DFT results

Within HSE06-D3//r2SCAN+rVV10, O3 on GaAs(100) (2×2) with As dimers each bearing a single H (coverage 0.78 per nm², reacted: split into O2 (on As and Ga) and O (on As and Ga), 1 O-O bond opened) (remark: not checked against measurements; other products may be lower) is found to have a reactive adsorption energy E_ads vs. gas-phase adsorbate (more negative = stronger binding) of -4.41 eV. Within ωB97X-D3(BJ), the gas-phase protolysis AlH(CH3)2 + (CH3)3CNH2 → AlH((CH3)3CNH)(CH3) + CH4 is found to have a length of the reacting Al–C bond in the first reactant of 1.95 angstrom, a Mayer bond order (MBO) of the reactive Al–C bond in the first reactant of 1.06, a Hirshfeld charge of Al in the first reactant of 0.55 e, a R_H–N (reacting bond in reactant 2) of 1.02 angstrom and a Mayer bond order of the second reactant's reacting hydrogen–nitrogen bond of 0.99. aqueous Zr-O scission with H3PO4 as the etching species (Zr(OH)3-OZr(OH)3 cluster for ZrO2) (pathway with the entering group first bound to the metal, at 1 M etchant with 2 more explicit waters) was studied in LC-ωPBE-D3(BJ)/SMD//B3LYP-D4 (remark: this method missed its lab check; the change with temperature is unreliable; another path, with a much lower barrier, may be taken instead; the metal has fewer neighbors than in many solids, so may react far more easily than its film; the metal may hold too few waters; ωB97M-V's barriers on metals are below measured ones; forms with a further bridge, which can be much lower, were left out), where its log10 of the reaction rate per bond in 1/s from the Eyring equation at 80 °C with 1 M etchant equals 5.6 and its log10 of the reaction rate per bond in 1/s from the Eyring equation at 160 °C with 1 M etchant equals 7.0. An ordered alloy formed by replacing 1 out of every 16 Mo atoms with Ca in Mo in Im-3m (Mo15Ca cell in Pm-3m, no net charge, uniaxial-stress tension in [100], other stress components zero) was studied in GGA-PBEsol (remark: not checked against measurements; earlier instabilities weren't tested), where its ideal tensile strength σ_ideal at the first Cauchy stress maximum equals 25.0 GPa, its engineering tensile strain at peak stress equals 12.5 % and its relative change in theoretical tensile strength σ_th vs. the pure host equals -17.0 %. Within RPBE at r2SCAN's lattice, N-site P next to Ga-site B in wurtzite GaN in P63mc (charge 0, Cs symmetry, local vibrational mode: the 3rd highest of 7, mostly of atoms other than the defect's B, in a phonon gap) (remark: its lab check passed, but had no case like this) is found to have a harm. freq. of 460 cm^-1. Within r2SCAN ΔSCF, a Ga atom (with a share of the trapped electrons; neighbours O at 1.91, 1.99 and 2.03 Å; H at 1.72 Å; nearest metal In at 2.75 Å; 1.72 Å from the defect) at an O vacancy holding one H (charge -1; as H on metal; the missing O was bonded to 1 In and 2 Ga; nearest metals In at 1.9 Å, Ga at 2.0 Å, Ga at 2.8 Å, Ga at 3.5 Å and Ga at 3.6 Å) in amorphous indium-gallium oxide (1:5 In:Ga) (remark: not checked against measurements; a learned potential made the glass; it may ionize in a larger cell; metals trap two of the electrons, and in HSE06 such forms are almost never as stable as charge +1; without the cell's charged background, about 0.2 eV higher per unit of positive charge) is found to have an E_B(Ga 2p) − ⟨E_B(Ga 2p, defect-free film)⟩ of -0.70 eV. Within optB88-vdW//rev-vdW-DF2, SiH(CH3)3 adsorbed on the Pt (111) facet (remark: the same calculation in rev-vdW-DF2 missed its lab check) is found to have an adsorption energy (negative values indicate binding) of -0.63 eV and a reaction energy to form it from the gases CH4, SiH4 and H2 of 0.05 eV. SiCl adsorbed on Si-terminated tetragonal WSi2(112) precovered with 12.9 O per nm² (1.24 nm² cell) was studied in rev-vdW-DF2 (remark: the surface itself rearranges; the layer rearranges into a higher form than its reference, and a lower one may exist; an adsorbed state may be short-lived; may include a further rebuilding of the surface), where its nearest-neighbor distance from adsorbate Si to surface Si equals 2.37 angstrom, its minimum adsorbate–surface Si–W distance equals 2.56 angstrom and its d_Si–Cl of the adsorbed species equals 2.06 angstrom. AlP (F-43m) at 6.25% S occupancy of the P site (1.5×10²¹ S atoms per cm³) (periodic dopants in the neutral charge state, lattice vectors of the r2SCAN-relaxed undoped host, spin-orbit effects omitted) was studied in r2SCAN meta-GGA (remark: not checked against measurements), where its no. of mobile electrons per dopant atom equals 1. P42/nmc tetragonal ZrO2 containing 12.5% yttrium and 6.25% tungsten on the metal sites (no applied stress, one SQS realization with cell contents Zr26Y4W2O64) was studied in HSE06 on r2SCAN+rVV10 geometries (remark: not checked against measurements; the tetragonal cell is distorted, and is tetragonal only on average), where its calculated band gap (counting any defect levels) equals 4.5 eV. ZnSe in F-43m (tensile loading in the [111] direction, uniaxial stress state) was studied in GGA-PBEsol, where its tensile stress (true) at 13.8% extension equals 10.6 GPa, its tensile stress (true) at 15% extension equals 10.6 GPa, its tensile stress (true) at 16.2% extension equals 10.4 GPa and its tensile stress (true) at 17.5% extension equals 9.86 GPa. Within rev-vdW-DF2, the reaction TiCpCl3* → Ti(cyclo[CCHCHCHCH])Cl3* + H* on Al-terminated γ-TiAl(110) precovered with 3.7 CH3CH(CH2)CH3 per nm² (1.37 nm² cell) (remark: this method missed its lab check on clean surfaces' barriers; the surface itself rearranges; the layer rearranges into a higher form than its reference, and a lower one may exist; may include a further rebuilding of the surface) is found to have an E_TS − E_IS, with the adsorbed reactant as initial state of 1.82 eV and an E_TS − E(gas-phase reactant) of 1.31 eV. The etch step (*Ge)2GeI2 + I2(g) → (*Ge)GeI3 + *GeI (I2 breaking the Ge-Ge back bond; once the site has reacted with 1 HI) on Ge(111) terminated with one H per outermost Ge atom (periodic surface cell, 1.25 nm² in area) was studied in RPBE//r2SCAN+rVV10 (remark: not checked against measurements), where its binding energy of the reactant on the surface before reaction (negative if bound) equals 0.00 eV. Within RPBE on r2SCAN geometries, vacancy-assisted Os migration in AlRu in Pm-3m (Ru-site substitutional–vacancy pair, vacancy also on the Ru site) (remark: not checked against measurements; activation energies built on it missed their lab check) is found to have an activation energy for migration in three dimensions of 2.39 eV and a highest saddle-point energy for solute jumps, relative to the most stable solute–vacancy pair of 2.39 eV. Within PBEsol ΔSCF on r2SCAN+rVV10 geometries, an Al atom (in C2H5Al; bonded to C, and to 3 Pd of the surface) of reacted AlEt3 (split into C2H5Al (on Pd) and 2 × C2H5 (on Pd)) on clean Pd(111) (adsorbate coverage of 0.95 per nm²) (remark: its lab check passed, but had no case like this; its calibration, in a metal, may not carry over; other products may be lower) is found to have an Al 2p3/2 BE (vs. E_F, one-point calibration to experiment) of 72.30 eV. Hf-site La next to O-site C in monoclinic HfO2 in P21/c (O site surrounded by 4 Hf atoms averaging 2.20 Å away, m_tot(q = 0) = 1 μB, m_tot(q = -1) = 0 μB) was studied in r2SCAN meta-GGA (remark: such barriers missed their lab check, and real ones can be far lower), where its classical activation energy for electron capture at charge 0, from the CC diagram equals 0.30 eV and its Marcus activation energy for electron capture by the defect in charge state 0 equals 0.24 eV. Vacancy-assisted Zn migration in NiSi2 in Fm-3m (Si-site substitutional–vacancy pair, vacancy also on the Si site) was studied in RPBE on r2SCAN geometries (remark: not checked against measurements), where its impurity–vacancy binding energy (positive if attractive) equals -0.17 eV. the cleavage of the Si–O bond in SiF3-OH by aqueous H3PO4 (associative pathway, 3 additional explicit waters, etchant concentration 1 mol/L) was studied in LC-ωPBE-D3(BJ)/SMD//B3LYP-D4 (remark: this method missed its lab check; the change with temperature is unreliable; rough, as its top isn't a saddle), where its log10 of the reaction rate per bond in 1/s from the Eyring equation at 80 °C with 1 M etchant equals 4.5 and its log10 of the reaction rate per bond in 1/s from the Eyring equation at 160 °C with 1 M etchant equals 4.3. One triplet O2 molecule in Ta3N5 in non-crystalline form was studied in rev-vdW-DF2 on r2SCAN+rVV10 geometries (remark: not checked against measurements; a learned potential made the glass; the search can miss sites where the gas takes an electron or reacts; for the intact gas, which may also react with the glass; in some cells the gas is partly an ion, which semilocal DFT favours, or some of the gas's spin passes to the glass), where its solution energy E_sol at the lowest-energy site (gas-phase reference, negative = bound, median over 5 simulation cells) equals 0.40 eV. the elementary step Ta(CH3OH)(CH3O)2(NH2)(ad) → Ta(CH3O)2(NH2)(ad) + CH3OH(ad) on ε-TaN(10-11) terminated by N atoms was studied in rev-vdW-DF2, where its d(Ta–O) at the transition state for the bond being cleaved equals 3.21 angstrom, its magnitude of the TS imaginary frequency with the slab atoms held fixed equals 54 cm^-1, its Bader charge on the adsorbate in the transition state (net) equals 0.02 e and its ZPE correction to E_a,fwd equals -0.06 eV. Within optB86b-vdW on r2SCAN geometries, vacancy-assisted Zn migration in HfB2 in P6/mmm (Hf-site substitutional–vacancy pair, vacancy also on the Hf site) (remark: the same calculation in r2SCAN missed its lab check; may not be converged with the cell's size; an upper bound) is found to have an E_a for diffusion at constant c_v of 5.02 eV. Within DD-PBE0 on r2SCAN geometries, an extra Rh atom in amorphous Si2N2O (charge -1, Fermi level at mid-gap, mean over cells' lowest sites) (remark: not checked against measurements; a learned potential made the glass) is found to have an E_sol vs. isolated Rh atom of -2.56 eV. La-doped, O-deficient tetragonal Hf0.5Zr0.5O2 (P42/nmc) with La on 12.5% of cation sites and compensating vacancies on 3.12% of O sites (on a (111) polar-phase template at -2% epitaxial strain, in its own energetically favored orientation, one Hf14Zr14La4O62 quasirandom configuration) was studied in r2SCAN+rVV10 (remark: the tetragonal cell is distorted, and is tetragonal only on average), where its Q_Bader(Zr), mean equals 2.69 e. Within RPBE//r2SCAN+rVV10, the reaction Al(NH3)* + NH3(g) → Al(NH3)2* at a top Al atom (originally bonded to 5 F) on amorphous AlF3 (a-AlF3) (periodic surface cell, 1.39 nm² in area) (remark: not checked against measurements; a state may be metastable; one site of one small amorphous model) is found to have a ligand uptake energy (negative = exothermic) of -0.48 eV.